{"compound": "beta-Ga2O3", "space_group": "C2/m", "system": "C on O's site next to a vacancy of O, charge -1, spin 1/2, on the O site with 3 Ga at a mean 1.91 Å and the O site with 4 Ga at a mean 2.01 Å, about Cs symmetry, nucleus: Ga with 3 O at 1.86 to 1.89 Å, with the most spin", "method": "PBEsol on HSE06 geometries", "remark": "this charge is never the stable one", "quadrupole coupling eQVzz/h of ⁶⁹Ga [MHz]": -10.3, "net spin on the atom (in its Voronoi cell) [electrons]": 0.462}
{"compound": "GaN", "system": "complex formed by Cd on the Ga site and Fe on the Ga site, charge 0, spin 2, about C1 symmetry, nucleus: Ga with 4 N at 1.93 to 1.98 Å, 3.18 Å from the atom with the most spin", "method": "r2SCAN on HSE06 geometries", "quadrupole coupling eQVzz/h of ⁶⁹Ga [MHz]": 12.8, "net spin on the atom (in its Voronoi cell) [electrons]": 0.012}
{"compound": "MgO", "space_group": "Fm-3m", "system": "Ga on Mg's site next to Li on Mg's site, charge -1, spin 1/2, about C2v symmetry, nucleus: Ga with 4 O at 2.03 to 2.19 Å, part of the defect and with the most spin", "method": "PBEsol on HSE06 geometries", "remark": "this charge is never the stable one", "quadrupole coupling eQVzz/h of ⁶⁹Ga [MHz]": 7.81, "net spin on the atom (in its Voronoi cell) [electrons]": 0.319}
{"compound": "InGaZnO4", "space_group": "P2/m", "system": "Rh on Ga's site, Ga and Zn ordered in rows, charge -1, spin 1/2, about Cs symmetry, nucleus: Ga with 5 O at 1.87 to 2.15 Å, 5.51 Å from the atom with the most spin", "method": "HSE06 hybrid DFT", "quadrupole coupling eQVzz/h of ⁶⁹Ga [MHz]": 7.74, "field-gradient asymmetry η": 0.61, "net spin on the atom (in its Voronoi cell) [electrons]": 0.001}